Simulation summary

Q: What does HSE06 give for a Nb–vacancy defect pair (Nb(Zr)–V(O)) in monoclinic zirconium oxide (P2_1/c) (charge 0, spin 1/2, on the O site with 4 Zr at a mean 2.21 Å, about C1 symmetry, nucleus: Zr with 6 O at 2.07 to 2.22 Å, 3.39 Å from the atom with the most spin) (remark: hardly checked against measurements for such a metal; the isotropic part is numerically unsure by about 3 MHz; the isotropic part lacks core polarization)?
A: The ⁹¹Zr Fermi contact term A_iso is 13.6 MHz.